Q: What does r²SCAN give for an ordered alloy with tellurium at a site fraction x = 1/16 on the ruthenium sublattice of Ru (P6_3/mmc, No. 194) (electrically neutral P-6m2 cell of Ru15Te, tensile test along [0001], fully relaxed apart from the imposed strain) (remark: run without spin, though a magnetic state lies lower at the highest stress)?
A: The spacing of the Ru-Ru neighbours stretched most by the load at 0% strain in tension is 2.726 angstrom, the spacing of the Ru-Ru neighbours stretched most by the load at 1% strain in tension is 2.746 angstrom, the spacing of the Ru-Ru neighbours stretched most by the load at 2.5% strain in tension is 2.779 angstrom, the spacing of the Ru-Ru neighbours stretched most by the load at 5% strain in tension is 2.838 angstrom, the spacing of the Ru-Ru neighbours stretched most by the load at 7.5% strain in tension is 2.906 angstrom and the spacing of the Ru-Ru neighbours stretched most by the load at 8.8% strain in tension is 2.948 angstrom.